K4ZnCdPbSn (space group Cm) by DFT (PBEsol) -> transverse speed of sound in a polycrystal 1.475 km/s, elastic Debye temperature 148.1 K
InSnI3 (space group C2/m) by DFT (PBEsol) -> transverse speed of sound in a polycrystal 1.149 km/s, elastic Debye temperature 112.3 K
Mg4Zr4Pd3Pt5 (space group Cm) by SevenNet-l3i5 (machine-learned potential) -> transverse speed of sound in a polycrystal 1.631 km/s, elastic Debye temperature 208.4 K
Pb4O2SBr2 (space group C2/m) by DFT (PBEsol) -> transverse speed of sound in a polycrystal 1.384 km/s, elastic Debye temperature 157.3 K
La4Ir4Zn3Pd (space group P2/m) by r2SCAN meta-GGA -> transverse speed of sound in a polycrystal 1.728 km/s, elastic Debye temperature 216.7 K
CuAgMnSiS4 (space group I-4) by SevenNet-0 (machine-learned potential) -> transverse speed of sound in a polycrystal 2.032 km/s, elastic Debye temperature 251.6 K
Pd2PtCu2 (space group Pm) by EAM (force field) -> transverse speed of sound in a polycrystal 1.919 km/s, elastic Debye temperature 268.9 K
HfTiNbMn3 (space group I4/mmm) by PET-OMat-S (machine-learned potential) -> transverse speed of sound in a polycrystal 2.555 km/s, elastic Debye temperature 349.9 K
Pd2Cu4Ag (space group Cm) by EAM (force field) -> transverse speed of sound in a polycrystal 1.684 km/s, elastic Debye temperature 237.6 K
Ta3V3Si2 (space group R32) by PET-OMat-S (machine-learned potential) -> transverse speed of sound in a polycrystal 2.822 km/s, elastic Debye temperature 380.9 K
Ca4Ag3AuPb8 (space group I-42m) by PET-OMat-S (machine-learned potential) -> transverse speed of sound in a polycrystal 1.186 km/s, elastic Debye temperature 132.0 K
Ag6Au2Al (space group Immm) by PET-OMAD-S (machine-learned potential) -> transverse speed of sound in a polycrystal 1.764 km/s, elastic Debye temperature 232.4 K
Mn4IrPt3Sn4 (space group P-43m) by PET-OMat-S (machine-learned potential) -> transverse speed of sound in a polycrystal 1.523 km/s, elastic Debye temperature 189.6 K
Co8Mn3AlGa4 (space group Pm-3m) by SevenNet-0 (machine-learned potential) -> transverse speed of sound in a polycrystal 2.702 km/s, elastic Debye temperature 397.6 K
TaTiCo4Al10 (space group C2/m) by DFT (PBEsol) -> transverse speed of sound in a polycrystal 3.438 km/s, elastic Debye temperature 476.5 K
InAlGaBP4 (space group Pm) by r2SCAN meta-GGA -> transverse speed of sound in a polycrystal 3.766 km/s, elastic Debye temperature 463.6 K
ZnGePAs (space group Cc) by DFT (PBEsol) -> transverse speed of sound in a polycrystal 3.070 km/s, elastic Debye temperature 367.9 K
Pt6Zn2Pb3Sb (space group Pm) by r2SCAN meta-GGA -> transverse speed of sound in a polycrystal 1.630 km/s, elastic Debye temperature 201.3 K
Sr3Ca3HfO8 (space group C2/m) by DFT (PBEsol) -> transverse speed of sound in a polycrystal 3.616 km/s, elastic Debye temperature 476.6 K
Mg4Hf4Cu3AgZn4 (space group P-43m) by PET-OMat-S (machine-learned potential) -> transverse speed of sound in a polycrystal 2.393 km/s, elastic Debye temperature 308.6 K
MgZn2Cd2HgTe6 (space group Cm) by PET-OMat-S+D3(BJ) (machine-learned potential) -> transverse speed of sound in a polycrystal 1.587 km/s, elastic Debye temperature 166.8 K
NiRhF6 (space group P312) by DFT (PBEsol) -> transverse speed of sound in a polycrystal 2.897 km/s, elastic Debye temperature 429.8 K
La4SbSe2S (space group Fmmm) by PET-MAD-S 1.6 (machine-learned potential) -> transverse speed of sound in a polycrystal 2.313 km/s, elastic Debye temperature 249.1 K
Ti2FeCoSb2 (space group R3m) by r2SCAN meta-GGA (remark: doubtful) -> transverse speed of sound in a polycrystal 3.135 km/s, elastic Debye temperature 401.8 K
Ta4V4GaGe3 (space group P2/m) by PET-OMat-S (machine-learned potential) -> transverse speed of sound in a polycrystal 2.747 km/s, elastic Debye temperature 367.9 K
CrFe3Ir4 (space group I4/mmm) by DFT (PBEsol) (remark: doubtful) -> transverse speed of sound in a polycrystal 3.247 km/s, elastic Debye temperature 460.0 K
K4SnPbSe2Te2 (space group Pm) by PET-OMAD-S (machine-learned potential) -> transverse speed of sound in a polycrystal 1.501 km/s, elastic Debye temperature 146.0 K
Fe3Pd2Pt2Ni2 (space group Cm) by SevenNet-0 (machine-learned potential) (remark: doubtful: it relaxed to a cell whose proportions differ from the given one's by over 8%) -> transverse speed of sound in a polycrystal 1.653 km/s, elastic Debye temperature 235.7 K
CoAlGe (space group P4/nmm) by DFT (PBEsol) -> transverse speed of sound in a polycrystal 3.352 km/s, elastic Debye temperature 462.7 K
ordered TiCoCuGa0.5Al0.25In0.25 (space group I-42m) by PET-OMat-S (machine-learned potential) -> transverse speed of sound in a polycrystal 2.397 km/s, elastic Debye temperature 338.9 K
Ba5SrSO5 (space group Cm) by SevenNet-0 (machine-learned potential) -> transverse speed of sound in a polycrystal 2.175 km/s, elastic Debye temperature 253.0 K
Al4GaSb3Se3 (space group Pmm2) by PET-OMat-S (machine-learned potential) -> transverse speed of sound in a polycrystal 2.179 km/s, elastic Debye temperature 233.8 K